r²SCAN-D4//ωB97X-D3(BJ) predicts that the gas-phase dissociative ionization e⁻ + AlMe(NMe2) → Al(NMe2)⁺ + CH3 + 2 e⁻ (remark: not checked against measurements) has a minimum energy thermochemically required for the reaction at 0 K of 9.47 eV.
PBE0-D3(BJ)//ωB97X-D3(BJ) gives the gas-phase dissociative electron attachment e⁻ + SeH(SiH3) → SeH + SiH3⁻ (remark: not checked against measurements) a minimum energy thermochemically required for the reaction at 0 K of 1.86 eV.
r²SCAN-D4//ωB97X-D3(BJ) predicts that dissociative electron attachment to gas-phase CoCl(CO)2 producing CoCl(CO)⁻ and CO (remark: not checked against measurements) has a minimum energy thermochemically required for the reaction at 0 K of -0.73 eV.
CCSD(T)//ωB97X-D3(BJ) predicts that the gas-phase dissociative electron attachment e⁻ + TiCl(NMe2) → TiCl⁻ + NMe2 (remark: not checked against measurements) has a minimum energy thermochemically required for the reaction at 0 K of 2.54 eV.
CCSD(T)//ωB97X-D3(BJ) gives Br⁺ fragment ion production via e⁻ + MoOBr4 → MoOBr3 + Br⁺ + 2e⁻ in the gas phase (remark: not checked against measurements; some of this molecule's thresholds have a large triples correction) a minimum energy thermochemically required for the reaction at 0 K of 13.00 eV.
PBE0-D3(BJ)//ωB97X-D3(BJ) gives the gas-phase dissociative electron attachment e⁻ + Ir(EtCp) → Ir + EtCp⁻ (remark: not checked against measurements; includes a large, rough spin-orbit shift) a minimum energy thermochemically required for the reaction at 0 K of 1.31 eV.
B2GP-PLYP-D3(BJ)//ωB97X-D3(BJ) predicts that the gas-phase dissociative ionization e⁻ + MoOCl(OH) → MoOCl⁺ + OH + 2 e⁻ (remark: not checked against measurements) has a minimum energy thermochemically required for the reaction at 0 K of 12.81 eV.
PBE0-D3(BJ)//ωB97X-D3(BJ) predicts that the gas-phase dissociative electron attachment e⁻ + SnFCl3 → SnFCl2 + Cl⁻ (remark: not checked against measurements) has a minimum energy thermochemically required for the reaction at 0 K of -0.03 eV.
ωB97M-V//ωB97X-D3(BJ) gives the reaction SeI2(g) + e⁻ → SeI⁺(g) + I⁻(g) + e⁻ (remark: not checked against measurements) a minimum energy thermochemically required for the reaction at 0 K of 7.32 eV.
ωB97M-V//ωB97X-D3(BJ) gives the gas-phase dissociative ionization e⁻ + TaCl3(OMe) → TaCl2(OMe) + Cl⁺ + 2 e⁻ (remark: not checked against measurements; spin-contaminated) a minimum energy thermochemically required for the reaction at 0 K of 17.20 eV.
CCSD(T)//ωB97X-D3(BJ) gives the gas-phase dissociative electron attachment e⁻ + SiCl(NH2) → Si(NH2)⁻ + Cl (remark: not checked against measurements; a ground state's spin is unsure) a minimum energy thermochemically required for the reaction at 0 K of 4.44 eV.
CCSD(T)//ωB97X-D3(BJ) predicts that the gas-phase dissociative ionization e⁻ + Si(NH2)(OMe) → Si(OMe) + NH2⁺ + 2 e⁻ (remark: not checked against measurements) has a minimum energy thermochemically required for the reaction at 0 K of 15.57 eV.